TM run on BaAuGe2 (#63) finished: electronic density of states near the Fermi level (within about 0.2 eV) = 0.433 states/eV per atom
MS-B86bl run on Ag2CrO2 (#164), (10-10) facet, d_slab = 10.1 Å finished: electronic density of states near the Fermi level (within about 0.2 eV) = 0.267 states/eV per atom, spin polarisation near the Fermi level = 66.43 %, highest spin magnetic moment among all atomic sites = 2.807 μB